compound, symmetry, system, method, remark, result
amorphous HfO2 with 6.7 OH/nm², -, "reaction C4H12NSi* + H2O → C4H13NOSi + H* at a full inhibitor layer of bis(dimethylamino)dimethylsilane (bound by SiMe2(NMe2)2 + H* → SiC4H12N* + C2H7N; 1.7 per nm²), supercell area 1.19 nm², p_gas = 10 Pa", transition-state theory on HSE06-D3(BJ)//r2SCAN+rVV10, r2SCAN+rVV10 missed its lab check on layers' densities and losses; one patch of a glass that a learned potential made; the saddle covers only part of the step; with estimated vibrations, "log10 k_fwd (k_fwd in s⁻¹, adsorbed reactant) at 250 °C -3.1"
splitting of surface-bound CH3C(O)2CHC(CH3)O into surface-bound acac and one O adatom on the (10-15) face of ruthenium, -, acac: acetylacetonate, r2SCAN+rVV10//rev-vdW-DF2, not checked against measurements, "reaction energy E_rxn, non-interacting separate adsorbates -0.82 eV"
bare Mo(110), -, "reaction MoO2Br2 → MoO2Br* + Br* at a full inhibitor layer of (dimethylamino)trimethylsilane (bound by SiMe3(NMe2) → SiC5H14N* + ½ H2; 2.0 per nm²), 1.54 nm² cell, gas at 10 Pa", transition-state theory on r2SCAN+rVV10, "not checked against measurements; other bonds change too; the inhibitors move aside, over an unknown barrier; with estimated vibrations", "Arrhenius activation energy of the reaction from the adsorbed state at 400 °C 0.64 eV; log10 of the prefactor of the reaction from the adsorbed state in s⁻¹ at 400 °C 13.2; log10 k_fwd (k_fwd in s⁻¹, adsorbed reactant) at 400 °C 8.4; common logarithm of the rate coefficient for the reverse process (per second) at 400 °C 7.4; lg(rf / s⁻¹) per site, reverse reaction excluded, T = 400 °C 4.1"
InGaZnO4 with an amorphous structure, -, "Ga atom (bonded to 4 O; 3.63 Å from the defect) at an O vacancy (charge +2; the missing O was bonded to 1 In, 1 Ga and 2 Zn; nearest metals Zn at 1.9 Å, Ga at 2.4 Å, Zn at 2.5 Å, In at 2.6 Å and Ga at 3.4 Å)", r²SCAN, such values missed their lab check; a learned potential made the glass; includes a lasting rearrangement of the glass, ⁷¹Ga quadrupole coupling constant (C_Q) 17.3 MHz; quadrupolar asymmetry parameter ηQ 0.43
wurtzite Ga0.75Sc0.25N with Lu on 8.33% of the cation sites, -, "stress-free, one quasi-random Ga32Sc12Lu4N48 cell, single domain", HSE06, the same calculation in r2SCAN+rVV10 missed its lab check, "d33 13.2 pm/V; d31 -5.0 pm/V; d15 -3.1 pm/V; d33,f (clamped film, along c) 7.94 pm/V"
4H-SiC, P63mc, "Pt on Si's site, 4H polytype, hexagonal (h) Si site, charge -1, 3 unpaired electrons", r²SCAN, -, distance of the platinum atom from its nominal lattice position 0.01 angstrom
ZB AsGa, -, "C interstitial (C_i), charge +1, spin 1/2, about C2v symmetry, nucleus: Ga with 1 C at 1.90 Å and 2 As at 2.36 Å, 1.9 Å from the atom with the most spin", r2SCAN on HSE06 geometries, -, spin-up minus spin-down electron count in the atom's Voronoi cell -0.007 electrons
aqueous reaction of water with the SiGe model cluster Ge(SiH3)F2-SiH3 that breaks the Ge–Si bond, -, "direct pathway with no adduct intermediate, in pure water, 3 extra water molecules treated explicitly", LC-ωPBE-D3(BJ)/SMD//B3LYP-D4, this method missed its lab check; the change with temperature is unreliable; ωB97M-V's barriers for Ge and SiGe are far above those from measured etch rates, log10(k_Eyring/s⁻¹) per bond at 80 °C in pure water -13.7; log10(k_Eyring/s⁻¹) per bond at 160 °C in pure water -10.2